Computed values

[r²SCAN with HSE06 band edges] ZrSiO4 (space group I41/amd), Re on Zr's site: ZPL position for electron capture by a center of charge +1 = 3.29 eV, Franck–Condon shift for electron capture at charge +1 = 1.56 eV, mean phonon energy ħω for electron capture at q = +1 = 64 meV, lower limit of the Huang-Rhys parameter for electron capture at q = +1 = 24.3, classical barrier for nonradiative electron capture in the +1 charge state = 0.48 eV, emission linewidth at 300 K for electron capture by the +1 charge state = 0.81 eV
[DD-RSH-CAM] Al8As7Sb (space group F-43m), W interstitial defect (W_i), ordered alloy (remark: a lower state may be missing; this method missed its lab check on levels): ZPL (h⁺ capture at q = 0) = 1.08 eV, lattice relaxation energy for hole capture by the 0 charge state = 0.14 eV, avg. phonon energy (h⁺ capture at q = 0) = 40 meV, lower limit of the Huang-Rhys parameter for hole capture at q = 0 = 3.7, classical barrier for nonradiative hole capture in charge state 0 = 1.50 eV, Eem (radiative h⁺ capture, initial charge 0) = 0.93 eV
[DD-RSH-CAM] CN4Si2 (space group Aea2), Sb-for-C substitution (SbC) (remark: this method missed its lab check on levels): ZPL position for electron capture by a center of charge 0 = 4.39 eV, Franck–Condon shift for electron capture at charge 0 = 0.77 eV, mean phonon energy ħω for electron capture at q = 0 = 96 meV, lower limit of the Huang-Rhys parameter for electron capture at q = 0 = 8.0, classical barrier for nonradiative electron capture in the 0 charge state = 4.29 eV, PL peak position for radiative electron capture by the 0 charge state = 3.63 eV
[HSE] 2H-MoSe2 (space group P63/mmc), interstitial Fe (remark: a lower state may be missing; this method missed its lab check on levels): ZPL position for electron capture by a center of charge +2 = 0.94 eV, Franck–Condon shift for electron capture at charge +2 = 0.02 eV, PL peak position for radiative electron capture by the +2 charge state = 0.92 eV, emission linewidth at 300 K for electron capture by the +2 charge state = 0.07 eV
[DD-RSH-CAM] cubic O3SrTi (space group Pm-3m), Pd interstitial defect (Pd_i) (remark: a lower state may be missing; this method missed its lab check on levels): ZPL (h⁺ capture at q = +1) = 3.17 eV, lattice relaxation energy for hole capture by the +1 charge state = 1.38 eV, avg. phonon energy (h⁺ capture at q = +1) = 65 meV, lower limit of the Huang-Rhys parameter for hole capture at q = +1 = 21.2, classical barrier for nonradiative hole capture in charge state +1 = 0.58 eV, Eem (radiative h⁺ capture, initial charge +1) = 1.79 eV
[r²SCAN with HSE06 band edges] GaP, Ce-for-Ga substitution (CeGa) (remark: not checked against measurements): ZPL position for electron capture by a center of charge +1 = 1.71 eV, Franck–Condon shift for electron capture at charge +1 = 0.10 eV, emission linewidth at 300 K for electron capture by the +1 charge state = 0.17 eV
[DD-RSH-CAM] antimonselite (Sb2Se3), Ta-for-Sb substitution (TaSb), substitutional on Wyckoff letter c (multiplicity 4), selenium coordination number 5, mean neighbour distance 2.84 Å: ZPL (h⁺ capture at q = +1) = 1.00 eV
[DD-RSH-CAM] AlAs8Ga7 (space group F-43m), Pd-for-Al substitution (PdAl), ordered alloy: ZPL position for electron capture by a center of charge 0 = 1.09 eV, Franck–Condon shift for electron capture at charge 0 = 0.11 eV, mean phonon energy ħω for electron capture at q = 0 = 25 meV, lower limit of the Huang-Rhys parameter for electron capture at q = 0 = 4.3, classical barrier for nonradiative electron capture in the 0 charge state = 2.30 eV, PL peak position for radiative electron capture by the 0 charge state = 0.99 eV